MnCo2NiN (space group P4/mmm) | r2SCAN meta-GGA | 400–700 nm absorption cross section per volume of a sphere in water in the small-particle limit: 15 μm²/μm³ | 700–1350 nm absorption cross section per volume of a sphere in water in the small-particle limit: 5.5 μm²/μm³
AgMg₅Y (space group Cmcm) | r2SCAN meta-GGA | formation energy: -0.14 eV per atom
NpNiCsSe₃ (space group P2₁/m) | r2SCAN+rVV10 | occupation n_5p per Cs atom: 6.0 | DOS-weighted average of E − E_F over occupied Cs 5p states: -8.86 eV | occupation n_3d per Ni atom: 8.7 | DOS-weighted average of E − E_F over occupied Ni 3d states: -2.16 eV | occupation n_6d per Np atom: 2.2 | occupation n_5f per Np atom: 4.1
PdRh₂Y₂ (space group P4/mbm) | r2SCAN meta-GGA | plasma frequency: 2.92 eV | Fermi velocity v_F (rms): 4.26 ×10⁵ m/s | ρ_0λ product: 28.4 ×10⁻¹⁶ Ω m² | minimum unscreened plasma frequency: 2.61 eV | Drude plasma energy (maximum over directions): 3.46 eV | ρλ along the most favorable axis: 24.1 ×10⁻¹⁶ Ω m²
Au₅Mg₂ (space group C2/c) | r2SCAN meta-GGA | formation energy: -0.40 eV per atom
ZnNi₆Ta (space group P6̄m2) | r2SCAN meta-GGA | Fermi-level DOS projected onto Ta 5d orbitals (per eV per Ta atom): 0.27 | Fermi-level DOS projected onto Ni 3d orbitals (per eV per Ni atom): 0.40 | Fermi-level DOS projected onto Zn 3d orbitals (per eV per Zn atom): 0.015
Ag₂BaCl₆ (space group Immm) | r2SCAN+rVV10 | Ag–Cl nearest-neighbor distance: 2.38 angstrom | Ba–Cl nearest-neighbor distance: 3.08 angstrom
RbSrCO₃F (space group P6̄m2) | HSE06 hybrid DFT | computed E_gap: 5.96 eV
Co₂NdAs₂ (space group I4/mmm) | r2SCAN meta-GGA | 450 nm reflectance: 41 % | 550 nm reflectance: 43 % | 633 nm reflectance: 47 % | 650 nm reflectance: 49 %
Ti₄La₄BaO₁₅ (space group P3c1) | r2SCAN meta-GGA | average electron effective mass: 3.50 m₀
LaPbCsO₃ (space group P2₁/m) | r2SCAN+rVV10 | ΔE(VB1–VB2): 0.00 eV
ψ-In₂Au₃ | r2SCAN meta-GGA | Fermi-level DOS projected onto Au 5d orbitals (per eV per Au atom): 0.069 | Fermi-level DOS projected onto In 5s orbitals (per eV per In atom): 0.10 | Fermi-level DOS projected onto In 5p orbitals (per eV per In atom): 0.30
Nb4B3C2 (space group Cmcm) | r2SCAN meta-GGA | elastic modulus c44: 186 GPa | elastic modulus c55: 269 GPa | elastic modulus c66: 195 GPa
IrLiRbCl₆ (space group P312) | r2SCAN+rVV10 | magnetic moment per atom: 0.11 μB/atom
Fe₃Mn (space group P6₃/mmc) | r2SCAN meta-GGA | magnetic moment per atom: 0.75 μB/atom
Cs2AtBr7 (space group I4/mmm) | r2SCAN+rVV10 shifted to the HSE06 gap | ordinary refractive index at 589 nm: 2.83 | refractive index n_c at 589 nm: 4.84
α-cristobalite aluminum orthophosphate | r2SCAN meta-GGA | m_h* (∥ c): 2.8 m₀ | hole mass along the a-axis: 3.3 m₀ | hole mass along the b-axis: 3.6 m₀
BiCa₂Ba₂SbO (space group I4mm) | r2SCAN+rVV10 | ⟨V_Bader⟩(Ba): 30.0 Å³ | ⟨V_Bader⟩(Ca): 14.2 Å³ | ⟨V_Bader⟩(Bi): 54.4 Å³ | ⟨V_Bader⟩(Sb): 53.1 Å³ | ⟨V_Bader⟩(O): 17.7 Å³
CuHf₂Si (space group P2₁/m) | r2SCAN meta-GGA | Cu–Si nearest-neighbor distance: 2.35 angstrom | Hf–Cu nearest-neighbor distance: 2.71 angstrom
Ga₂Ru₂La₇ (space group Imm2) | r2SCAN meta-GGA | 450 nm reflectance: 58 % | 550 nm reflectance: 59 % | 633 nm reflectance: 59 % | 650 nm reflectance: 59 %
Ga₂NiEr (space group Cmcm) | r2SCAN meta-GGA (remark: metallic, and in good metals electrons carry most of the heat) | Pugh's ratio B/G: 1.79 | compressional wave velocity: 4.53 km/s | shear sound velocity: 2.56 km/s | average sound velocity: 2.85 km/s | Debye characteristic temperature: 332 K | minimum lattice thermal conductivity: 0.82 W/(m K)
Ti5Ru6Sb (space group Immm) | r2SCAN meta-GGA (remark: metallic, and in good metals electrons carry most of the heat) | Pugh's ratio B/G: 1.86 | compressional wave velocity: 6.59 km/s | shear sound velocity: 3.68 km/s | average sound velocity: 4.10 km/s | Debye characteristic temperature: 498 K | minimum lattice thermal conductivity: 1.3 W/(m K)
AlNa₂KH₆ (space group R3) | r2SCAN meta-GGA | computed min. direct gap: 3.77 eV
Zn₆Cu₆Sc (space group Immm) | r2SCAN meta-GGA | mean Bader effective charge Q_B of Sc: 1.62 e | mean Bader effective charge Q_B of Cu: -0.29 e | mean Bader effective charge Q_B of Zn: 0.02 e
Al₂CuLa₃O₉ (space group P3̄m1) | r2SCAN meta-GGA | VB1–VB2 splitting in the spin channel of the VBM: 0.17 eV
Rh₄CaSr₂As₃ (space group P4̄m2) | r2SCAN meta-GGA | bulk elastic modulus: 102 GPa
YRh3Zn2 (space group P6/mmm) | r2SCAN meta-GGA | ε_2^inter(3 eV): 10 | ε_2^inter(5 eV): 5.7
Ag2PbO2 (space group C2/c) | r2SCAN+SOC | spin splitting of the valence band: 0.00 meV | linear-in-k valence-band spin-splitting parameter: 0.00 eV Å | conduction band spin-splitting energy: 0.00 meV | conduction band spin splitting parameter α_c: 0.00 eV Å
Zn₃AgPt₄Ba₂ (space group P4̄m2) | r2SCAN meta-GGA | 450 nm reflectance: 45 % | 550 nm reflectance: 51 % | 633 nm reflectance: 52 % | 650 nm reflectance: 53 %
Sn₂AcNaBr₈ (space group P2/m) | r2SCAN+rVV10 | occupation n_6d per Ac atom: 1.6 | occupation n_5f per Ac atom: 0.4 | mean energy of the filled actinium 5f states measured from the valence band edge: -2.00 eV | occupation n_5s per Sn atom: 2.0 | mean energy of the filled tin 5s states measured from the valence band edge: -4.92 eV | occupation n_5p per Sn atom: 1.4
Sn₄CuRh (space group I4/mcm), tin-119 Mössbauer spectra | r2SCAN meta-GGA | chemical isomer shift of tin relative to SnO₂ or CaSnO₃: 2.16 mm/s | Sn Mössbauer ΔE_Q: 0.47 mm/s | zz component of the Sn electric-field-gradient tensor in its principal axis system: -5.15 ×10²¹ V/m² | EFG asymmetry parameter η at the Sn site: 0.79
CaSr₂Ba₃S₆ (space group C2/m) | HSE06 hybrid DFT | computed min. direct gap: 3.50 eV | computed E_g^SOC: 3.11 eV